NO-covered Si-terminated tetragonal MoSi2(112), 1.24 nm² surface supercell by RPBE//rev-vdW-DF2 (remark: not checked against measurements) -> coverage-averaged adsorption energy at 0.8/nm², per adsorbate, negative when stable -1.74 eV